Computed values

crystal  space group  theory  result
Bi2Sc4O  I4/mmm, no. 139  r2SCAN meta-GGA  electron occupation of the 3d subshell per scandium atom 1.9; occupied Sc 3d band centre relative to EF -2.09 eV; electron occupation of the 6s subshell per bismuth atom 1.6; occupied Bi 6s band centre relative to EF -11.87 eV; electron occupation of the 6p subshell per bismuth atom 4.0; occupied Bi 6p band centre relative to EF -3.44 eV
Mo3FeS4  P-1, no. 2  r2SCAN shifted to the HSE06 gap  589 nm refractive index along an indicatrix axis inclined at 37° to b 3.41; refractive index n for 589 nm light polarised at 21° to the c axis 4.13; refractive index at 589 nm in a direction 16° from the a axis 4.35
Al3GaBa  I4mm, no. 107  r2SCAN meta-GGA  cell volume per atom 23 Å^3/atom
Sn2ZnAs3  Cc, no. 9  r2SCAN+rVV10  intraband plasma frequency 2.78 eV; rms Fermi velocity ⟨v_F²⟩^(1/2) 4.83 ×10⁵ m/s; resistivity–mean free path product (ρλ) 32.2 ×10⁻¹⁶ Ω m²; minimum plasma frequency 2.34 eV; maximum plasma frequency 3.43 eV; resistivity–mean free path product along the best axis 22.1 ×10⁻¹⁶ Ω m²
Sn2Ag3Ca2  C2/m, no. 12  r2SCAN meta-GGA  g(EF) 0.25 per eV per atom
Ga2Cd3Te6  C2, no. 5  r2SCAN+rVV10  electron occupation of the 4d subshell per cadmium atom 10; Cd 4d-band center vs. VBM (occupied states) -8.49 eV; electron occupation of the 4s subshell per gallium atom 1.1; Ga 4s-band center vs. VBM (occupied states) -7.03 eV; electron occupation of the 4p subshell per gallium atom 1.9; electron occupation of the 5s subshell per tellurium atom 1.8
NbTaRb2O6  Fm-3m, no. 225  r2SCAN meta-GGA  formation energy per atom -2.8 eV/atom
K2Pu2HfSe6  C2/m  HSE06 hybrid DFT  calculated E_gap 2.2 eV
In4Au3PdLa2  P-4m2, no. 115  r2SCAN meta-GGA  hyperbolic spectral bandwidth Δ(ħω) 0.00 eV; average interband dielectric loss factor ε″ over the 800–2500 nm band 29
InPSe3S  P1  r2SCAN+rVV10  NN P–S separation 2.05 Å; NN P–Se separation 2.21 Å; NN In–S separation 2.52 Å
Ti5CoSb2  I4/mcm  r2SCAN with spin–orbit coupling  Co orbital moment for magnetization along the c axis 0.038 μ_B; Co orbital magnetic moment (spin quantization axis along a) 0.030 μ_B
AlGa2Fe5  I4/mmm, no. 139  r2SCAN meta-GGA  Bader partial charge averaged over Fe sites -0.23 e; Bader partial charge averaged over Ga sites -0.14 e; Bader partial charge averaged over Al sites 1.43 e
YAg2Al2  I4/mmm  r2SCAN meta-GGA  calculated E_gap 0.0 eV
In2ScCsI6  R3, no. 146  r2SCAN+rVV10  electron occupation of the 5p subshell per iodine atom 5.4; I 5p-band center vs. VBM (occupied states) -2.53 eV
ZrY2Cs2Se6  C2/m, no. 12  r2SCAN+rVV10  shear modulus 20.0 GPa; elastic modulus 50.3 GPa; Poisson's ratio 0.25; density 4.62 g/cm³; bulk modulus B 33.8 GPa; universal anisotropic index 0.92
CdBiTlTe3  P21/m, no. 11  r2SCAN+rVV10  main component Vzz of the EFG tensor at Cd 2.30 ×10²¹ V/m²; asymmetry parameter of the electric field gradient at Cd 0.88
C3H7KN8O4  P-1  r2SCAN+rVV10 shifted to the HSE06 gap  refractive index at 589 nm in a direction 7° from the a axis 1.48; 589 nm refractive index along an indicatrix axis inclined at 31° to b 1.76; refractive index n for 589 nm light polarised at 51° to the c axis 1.92
RbTaAs2O8  C2/m, no. 12  HSE06 hybrid DFT  calculated min. direct gap 4.82 eV; calculated fundamental gap including spin–orbit effects 4.76 eV; calculated smallest direct gap including spin–orbit coupling (SOC) 4.80 eV
Pt2LaBaSb2  P-3m1, no. 164  r2SCAN+rVV10  DOS at the Fermi level (SOC included) 0.35 per eV per atom
Lu2CI2  P-3m1, no. 164  r2SCAN+rVV10 shifted to the HSE06 gap  long-wavelength index of refraction 2.79; optical permittivity ε_opt 7.76; refractive index at 589 nm 2.98; birefringence in the long-wavelength limit 0.273; Δn at 589 nm 0.160; lowest photon energy with direct absorption coefficient α_dir ≥ 1 μm⁻¹ 1.79 eV
Li6WN4  P42/nmc  r2SCAN meta-GGA  energy offset between the first and second valence bands 0.23 eV
NaNO  P21/c, no. 14  r2SCAN meta-GGA  ratio of bulk to shear moduli (K/G) 2.07; longitudinal sound velocity 5.42 km/s; transverse speed of sound 2.94 km/s; average sound velocity 3.28 km/s; ΘD 432 K; minimum phonon thermal conductivity 1.2 W m⁻¹ K⁻¹
VCr2Mn  Immm  r2SCAN meta-GGA  interband contribution to ε2 at 3 eV 23; interband contribution to ε2 at 5 eV 11
Cu4CaSi2  I4/mcm, no. 140  r2SCAN meta-GGA  average volume of calcium atoms by Bader partitioning 13.6 Å^3; average volume of copper atoms by Bader partitioning 13.3 Å^3; average volume of silicon atoms by Bader partitioning 17.7 Å^3